Calculations on Be2MgSrF8 (C2/m, No. 12) with DFT-r2SCAN yield a conduction-band effective mass along b of 0.57 m0, an electron effective mass at 8° from the normal to the bc plane of 0.61 m0 and an electron mass 8° off the c-axis of 0.70 m0.
With DFT-r2SCAN, we obtain for V2TiO7 (Pa-3, No. 205) a B/G of 1.75, a longitudinal sound velocity vL of 6.57 km/s, a sound velocity vT (shear mode) of 3.74 km/s, a vm of 4.15 km/s, a Debye characteristic temperature of 494 K and a κL,min of 1.2 W/(m·K).
With r2SCAN+rVV10, we obtain for YHBrCl (R3m) a distance between the nearest yttrium and hydrogen atoms of 2.18 Å, a distance between the nearest yttrium and chlorine atoms of 2.78 Å and a distance between the nearest hydrogen and bromine atoms of 2.90 Å.
Calculations on NaGaH3BP2O10 (C2/c) with DFT-r2SCAN yield a stiffness coefficient c11 of 127 GPa, a stiffness coefficient c12 of 23.2 GPa, a stiffness coefficient c13 of 24.8 GPa, a stiffness coefficient c22 of 130 GPa, a stiffness coefficient c23 of 73.7 GPa and a stiffness coefficient c33 of 157 GPa.
With DFT-r2SCAN, we obtain for Ga3Zn6Ba2 (P-62m, No. 189) a bare intraband plasma frequency ħω_p of 3.60 eV, a lowest bare plasma energy over all polarisations of 2.55 eV, a lowest plasmon energy ħω_pl of 10.88 eV, a localized surface plasmon resonance quality factor −ε1/ε2 at 633 nm of 0.17, a solar absorptance of an opaque sample of 38 % and a visible transmittance T_vis at a film thickness of 10 nm of 25 %.
With DFT-r2SCAN, we obtain for In3ZnTi12 (P4/mmm, No. 123) an EFG Vzz (Zn) of -0.34 ×10²¹ V/m², an EFG asymmetry parameter η at the Zn site of 0.00, an absolute value of the nuclear quadrupole coupling constant of zinc of 0.994 MHz and a highest pure quadrupole resonance frequency of zinc of 0.298 MHz.
With r2SCAN+U, we obtain for La4Co3FeO12 (P-1) a bulk modulus K of 179 GPa.
Calculations on GaSnS3 (P21) with DFT-HSE06 yield a theoretical bandgap energy of 0.0 eV.
With DFT-r2SCAN, we obtain for SnAl4Ag3La2 (P-4m2, No. 115) an ε2 at 0.5 eV excluding the intraband (Drude) term of 45, an ε2 at 0.75 eV excluding the intraband (Drude) term of 30, an ε2 at 1 eV excluding the intraband (Drude) term of 22, an ε2 at 1.25 eV excluding the intraband (Drude) term of 20, an ε2 at 1.5 eV excluding the intraband (Drude) term of 22 and an ε2 at 2 eV excluding the intraband (Drude) term of 21.
Calculations on Mg12RuZn6 (R-3) with DFT-r2SCAN yield a shear modulus G of 26.2 GPa, an E-modulus of 67.6 GPa, a transverse contraction ratio of 0.29, a theoretical density of 3.67 g/cm³, a K of 53.0 GPa and a universal anisotropy index (5G_V/GR + KV/KR − 6) of 1.3.
Calculations on UGaSr2O6 (P2_1/c, No. 14) with r2SCAN+U yield a m*_DOS (electrons) of 3.3 m0, an electron effective density of states (Nc) at 300 K of 1.5e+20 cm⁻³, an energy separation to the next conduction band of the same spin of 0.08 eV, a hole density-of-states effective mass of 39 m0, an effective density of states in the valence band at 300 K of 6.1e+21 cm⁻³ and a splitting between the top valence band and the next same-spin band of 1.07 eV.
Calculations on Ga2NbHf2 (P4/mbm, No. 127) with DFT-r2SCAN yield a plasma energy of 3.03 eV, an rms electron group velocity at EF of 3.04 ×10⁵ m/s, an interconnect figure of merit ρλ of 17.3 ×10⁻¹⁶ Ω m², a min. plasma freq. of 2.97 eV, an ωp,max of 3.13 eV and a ρ × λ (best axis) of 16.4 ×10⁻¹⁶ Ω m².
Calculations on C9H8N2O7S (P-1, No. 2) with r2SCAN+rVV10 yield an average C Bader charge of 0.23 e, an average H Bader charge of 0.39 e, an average O Bader charge of -1.09 e, an average N Bader charge of -0.51 e and an average S Bader charge of 3.43 e.
With r2SCAN+rVV10 shifted to the HSE06 gap, we obtain for K3Tb3PaS8 (R-3m) (remark: 4f levels left out) a theoretical optical absorption onset relative to Eg of 0.20 eV, a direct-transition absorption onset at α = 10 × 10⁴ cm⁻¹ of 4.62 eV, an α_direct at λ = 589 nm of 3.9 per μm and a maximum theoretical PV efficiency for a 0.5-micrometer-thick absorber (direct absorption only) of 16.9 %.
With r2SCAN+rVV10, we obtain for Na6MoBr12 (R-3) a theoretical smallest valence-to-conduction band separation at the same k-point of 0.95 eV.
With DFT-r2SCAN, we obtain for Ce2O2Se (cerium oxyselenide) (P-3m1, No. 164) an energy above the convex hull of 0.0 meV/atom, an E_coh per atom of 6.55 eV/atom and a theoretical density of 6.51 g/cm³.
With DFT-r2SCAN, we obtain for Cu3LaSe3 (R-3, No. 148) an EFG Vzz (La) of -1.88 ×10²¹ V/m², an EFG asymmetry parameter η at the La site of 0.00, an absolute value of the nuclear quadrupole coupling constant of lanthanum of 9.36 MHz, a highest pure quadrupole resonance frequency of lanthanum of 2.01 MHz, an EFG Vzz (Cu) of 0.97 ×10²¹ V/m² and an EFG asymmetry parameter η at the Cu site of 0.85.
With DFT-r2SCAN, we obtain for Sn3Ir9Y3Si2 (P-62m, No. 189) a distance between the nearest iridium and silicon atoms of 2.42 Å, a distance between the nearest iridium and tin atoms of 2.72 Å and a distance between the nearest yttrium and iridium atoms of 2.91 Å.
Calculations on ScAl3 (P63/mmc) with DFT-r2SCAN yield an EFG Vzz (Sc) of 1.32 ×10²¹ V/m², an EFG asymmetry parameter η at the Sc site of 0.00, an absolute value of the nuclear quadrupole coupling constant of scandium of 7.04 MHz, a highest pure quadrupole resonance frequency of scandium of 1.51 MHz, an EFG Vzz (Al) of -0.68 ×10²¹ V/m² and an EFG asymmetry parameter η at the Al site of 0.15.
With DFT-r2SCAN, we obtain for SrSc4 (I4/mmm) an average volume per atom of 30 Å³/atom.
Calculations on HgMgCl4 (C2/m, No. 12) with r2SCAN+rVV10 shifted to the HSE06 gap yield a long-wavelength refractive index of 1.88, a high-frequency relative permittivity of 3.53, a refractive index at a wavelength of 589 nm of 1.92, a long-wavelength Δn of 0.075, an optical anisotropy Δn (589 nm) of 0.082 and an Abbe's number of 28.
With r2SCAN+rVV10, we obtain for SnInSe (I4/mmm, No. 139) a density of states at the Fermi energy of 0.30 per eV per atom.
Calculations on ZnHgSe2 (Pna2_1, No. 33) with r2SCAN+rVV10 yield a stiffness coefficient c11 of 85.6 GPa, a stiffness coefficient c12 of 49.9 GPa, a stiffness coefficient c13 of 39.6 GPa, a stiffness coefficient c22 of 87.3 GPa, a stiffness coefficient c23 of 41.1 GPa and a stiffness coefficient c33 of 106 GPa.
Calculations on SnBa2S5 (P2_1/c, No. 14) with r2SCAN+rVV10 yield a mean Ba Bader volume of 26.3 Å^3, a mean Sn Bader volume of 17.6 Å^3 and a mean S Bader volume of 29.0 Å^3.